{"compound": "trigonal Ta2WNbP4", "space_group": "P3m1, #156", "method": "DFT (PBEsol)", "volume [Å^3/atom]": 15}
{"compound": "RuPt", "space_group": "R-3m", "method": "DFT (r2SCAN)", "lowest optical phonon frequency at Γ (imaginary shown as negative) [cm^-1]": 118.1}
{"compound": "rhombohedral Co3NiCu", "space_group": "R3m, #160", "system": "-1.6% [0001] uniaxial strain", "method": "EAM (force field)", "strain energy E_s [meV atom⁻¹]": 2.350, "σ (uniaxial, tension positive) [GPa]": -4.239}
{"compound": "hexagonal ordered Ta0.5Nb0.5P", "space_group": "P-6m2, #187", "method": "PET-MAD-S 1.6 (machine-learned potential)", "elastic tensor component C44 [GPa]": 167.2}
{"compound": "Sc4YAl2N7", "space_group": "R3m", "method": "DFT (PBE)", "heat of formation [eV/atom]": -1.6}
{"compound": "orthorhombic NbO2", "space_group": "Pbca, #61", "system": "under biaxial strain of -2% in the (001) plane", "method": "DFT (PBE)", "lattice parameter a [Å]": 4.912, "cell length b [Å]": 5.210, "c [Å]": 10.05, "ρ_calc [g cm⁻³]": 6.454, "mean nearest-neighbour (NN) spacing [Å]": 2.039, "shortest O–neighbor distance in the first coordination shell [Å]": 2.011, "experiment": "unstrained NbO2 (I41/a): density 5.9 g/cm³ (X-ray)"}
{"compound": "monoclinic ordered W0.75Mo0.25SSe", "space_group": "Cm, #8", "system": "under biaxial strain of -0.8% in the (100) plane", "method": "PBE+D3(BJ)", "maximum first-shell bond length around sulfur [Å]": 2.402, "strain component in the direction normal to (100) [%]": 0.301}
{"compound": "In4PAsSb2", "space_group": "P3m1", "method": "PET-MAD-S 1.6 (machine-learned potential)", "isotropic shear modulus μ (Hill approximation) [GPa]": 23.83, "VRH Young's modulus [GPa]": 61.78, "elastic tensor component C11 [GPa]": 82.51, "elastic tensor component C12 [GPa]": 35.65, "elastic tensor component C13 [GPa]": 29.47, "elastic tensor component C33 [GPa]": 101.0}
{"compound": "hexagonal TiNbAlC", "space_group": "P-6m2, #187", "system": "under biaxial strain of -1% in the (0001) plane", "method": "PET-MAD-S 1.6 (machine-learned potential)", "volume [Å^3/atom]": 14}
{"compound": "monoclinic CoNiAu2Sn4", "space_group": "C2/m, #12", "system": "ε_biax = -4.5% in the (001) plane, all other strains zero", "method": "DFT (r2SCAN)", "mean nearest-neighbour (NN) spacing [Å]": 2.527, "shortest Co–neighbor distance in the first coordination shell [Å]": 2.513, "maximum first-shell bond length around cobalt [Å]": 2.583}
{"compound": "monoclinic Pt2NiCd", "space_group": "C2/m, #12", "system": "under biaxial strain of -0.5% in the (010) plane", "method": "DFT (PBE)", "DOS near E_F (about ±0.2 eV) [states/eV per atom]": 1.066, "average v_F [10⁵ m/s]": 3.022, "strain energy E_s [meV atom⁻¹]": 0.501, "average in-plane stress (tensile positive) [GPa]": -1.233}
{"compound": "tetragonal Ba8Sb4OH2", "space_group": "I4/mmm, #139", "method": "MACE-MPA-0 (machine-learned potential)", "volume [Å^3/atom]": 35}
{"compound": "tetragonal Bi2RuAlO6", "space_group": "P4/mmm, #123", "method": "SevenNet-l3i5 (machine-learned potential)", "volume [Å^3/atom]": 12}
{"compound": "GaN", "system": "two-dimensional (2D) nanosheet", "method": "DFT (PBEsol)", "remark": "without LO-TO splitting", "highest optical phonon frequency at Γ [cm^-1]": 722}
{"compound": "MgAuAl", "space_group": "F-43m", "system": "on the lattice of LuAuAl", "method": "MACE-MPA-0 (machine-learned potential)", "lowest optical phonon frequency at Γ (imaginary shown as negative) [cm^-1]": 128.7}
{"compound": "MnP-type NiSi", "space_group": "Pnma, #62", "system": "under 5 GPa pressure", "method": "DFT (PBE)", "DOS near E_F (about ±0.2 eV) [states/eV per atom]": 0.245}
{"compound": "rutile FeF2", "space_group": "P42/mnm, #136", "method": "DFT (PBEsol)", "heat of formation [eV/atom]": -1.8, "experiment": "formation enthalpy -705.8 kJ/mol, or -2.438 eV/atom (298.15 K)"}
{"compound": "α-GaPO4", "system": "under biaxial strain of +2.4% in the (0001) plane", "method": "DFT (PBE)", "remark": "doubtful", "orientationally averaged effective hole mass (harmonic average) [m_e]": 5.162}
{"compound": "monoclinic ordered Si0.75Ge0.25O2", "space_group": "C2/m, #12", "method": "PBE+rVV10L", "heat of formation [eV/atom]": -2.5}
{"compound": "rhombohedral ordered CdS0.5Se0.5", "space_group": "R3m, #160", "method": "DFT (PBE)", "lowest optical phonon frequency at Γ (imaginary shown as negative) [cm^-1]": 27.22}
{"compound": "GeSSe", "system": "two-dimensional (2D) nanosheet", "method": "DFT (PBE)", "remark": "doubtful: the gap is so narrow that the bands may be crossed or inverted", "calculated E_gap [eV]": 0.1}
{"compound": "L12 Au3Ag", "space_group": "Pm-3m", "method": "DFT (PBEsol)", "volume [Å^3/atom]": 17}
{"compound": "rhombohedral CuZr", "space_group": "R-3m, #166", "method": "DFT (PBEsol)", "heat of formation [eV/atom]": 0.2}
{"compound": "GaB5N3P3", "space_group": "Amm2", "method": "PBE+D3(BJ)", "conduction-band effective mass [m_e]": 0.18}
{"compound": "rhombohedral KNbS3", "space_group": "R3m, #160", "system": "-1.5% [0001] uniaxial strain", "method": "DFT (PBE)", "mean transverse strain ε_trans [%]": 0.352}
{"compound": "cubic NaCu2", "space_group": "Fd-3m, #227", "system": "at the lattice parameters of NaAg2", "method": "DFT-LDA", "lowest optical phonon frequency at Γ (imaginary shown as negative) [cm^-1]": 27.53}
{"compound": "B20 OsSi", "system": "under biaxial strain of -2% in the (111) plane", "method": "MACE-MPA-0 (machine-learned potential)", "lowest optical phonon frequency at Γ (imaginary shown as negative) [cm^-1]": 89.44}
{"compound": "rhombohedral Zr6NbN7", "space_group": "R-3m, #166", "system": "under biaxial strain of -1.5% in the (0001) plane", "method": "BLYP", "DOS near E_F (about ±0.4 eV) [states/eV per atom]": 0.335}
{"compound": "hexagonal PbZnS2", "space_group": "P-6m2, #187", "method": "PW91", "calculated E_gap [eV]": 0.0}
{"compound": "monoclinic ordered Sc0.5In0.25Al0.25N", "space_group": "C2/m, #12", "system": "+0.8% [100] uniaxial strain", "method": "DFT (PBEsol)", "lowest optical phonon frequency at Γ (imaginary shown as negative) [cm^-1]": 148.5}
{"compound": "CuGaS2", "space_group": "Amm2", "method": "SevenNet-0+D3(BJ) (machine-learned potential)", "heat of formation [eV/atom]": -0.6}
{"compound": "monoclinic ordered In0.5Ga1.5O3", "space_group": "Cm, #8", "system": "under biaxial strain of +2% in the (010) plane", "method": "SevenNet-l3i5 (machine-learned potential)", "strain energy E_s [meV atom⁻¹]": 7.724, "average in-plane stress (tensile positive) [GPa]": 5.089}